Simulation summary

[SevenNet-l3i5 (machine-learned potential)] Al2SnZn3Zr2 in F222: incompressibility = 93 GPa
[MACE-MPA-0 (machine-learned potential)] Bi2GaHf2TaZr3 in Amm2: incompressibility = 106 GPa
[r2SCAN] Au3Ag2CuIn2 in Cm: incompressibility = 84 GPa
[rVV10] Sr2TeBr2 in R-3m: incompressibility = 21 GPa